First-principles data

a-In–Ga–Zn–O with cation ratio In:Ga:Zn = 1:2:1, O atom (bonded to 3 Ga; 3.79 Å from the defect) at interstitial H (charge -1; as a hydroxyl; nearest metals Zn at 2.3 Å, Zn at 2.4 Å, Ga at 2.6 Å, Zn at 2.8 Å and Ga at 3.1 Å) by DFT-r2SCAN (remark: not checked against measurements; a learned potential made the glass; metals trap two of the electrons, and in HSE06 such forms are almost never as stable as charge +1; without the cell's charged background, about 0.2 eV higher per unit of positive charge; with the core hole its sign may differ) -> initial-state chemical shift of the O 1s binding energy from its mean in the defect-free film 0.13 eV, initial-state O 1s core-level binding energy shift relative to the same atom in the defect-free structure -0.15 eV